First-principles data

crystal  space group  case  functional  V(host + one Li atom) − V(host) [Å³]  change in total magnetic moment of the cell on adding one Li atom [μ_B]
Bi6O19Sr4  I23, no. 197  point defect Li_i  r2SCAN meta-GGA  11.2  0.00
N3ScW  R3c, no. 161  point defect Li_i  r2SCAN meta-GGA  9.4  0.00
InIr2O6  P21/m, no. 11  point defect Li_i  r2SCAN meta-GGA  3.8  0.12
SeTe2Zn3  Cc, no. 9  point defect Li_i  r²SCAN+rVV10  18.2  0.00